Computed values

Within transition-state theory on RPBE with r2SCAN+rVV10's prefactor, a single W adatom at a close-packed step of Mo(110) (remark: the same calculation in r2SCAN+rVV10 missed its lab check on barriers; the prefactor is assumed, and may be tenfold off) is found to have a per-path rate constant for interlayer exchange down the step at 25 °C of 9.3 s⁻¹, a per-path rate constant for interlayer exchange down the step at 100 °C of 1700 s⁻¹, a per-path rate constant for interlayer exchange down the step at 250 °C of 610000 s⁻¹ and a per-path rate constant for interlayer exchange down the step at 400 °C of 1.6e+07 s⁻¹.

Within transition-state theory on RPBE with r2SCAN+rVV10's prefactor, a single Co adatom at a close-packed step of Cu(100) (remark: the same calculation in r2SCAN+rVV10 missed its lab check on barriers; the prefactor is assumed, and may be tenfold off) is found to have a per-path rate constant for interlayer exchange down the step at 25 °C of 58000 s⁻¹, a per-path rate constant for interlayer exchange down the step at 100 °C of 2.2e+06 s⁻¹, a per-path rate constant for interlayer exchange down the step at 250 °C of 1.3e+08 s⁻¹ and a per-path rate constant for interlayer exchange down the step at 400 °C of 1.3e+09 s⁻¹.

a single Rh adatom at a close-packed step of Ir(100) was studied in transition-state theory on r2SCAN+rVV10 (remark: this method missed its lab check on barriers; the prefactor is assumed, and may be tenfold off), where its per-path rate constant for interlayer exchange down the step at 25 °C equals 1.2e-13 s⁻¹, its per-path rate constant for interlayer exchange down the step at 100 °C equals 1.5e-08 s⁻¹, its per-path rate constant for interlayer exchange down the step at 250 °C equals 0.010 s⁻¹ and its per-path rate constant for interlayer exchange down the step at 400 °C equals 17 s⁻¹.